transition-state theory on ωB97M-V//r²SCAN+rVV10 gives (dimethylamino)dimethyl(octyl)silane adsorbed on methylated amorphous SiO2 (a model of SiOCH), with 2.8 Si-CH3 and 1.4 OH per nm² (2.90 nm² cell, gas at 10 Pa) (remark: not checked against measurements; one patch of a glass that a learned potential made; the slab may have a lower form) a common logarithm of the fraction of sites occupied by the intact molecule at equilibrium at 250 °C, disregarding reactions of -6.5.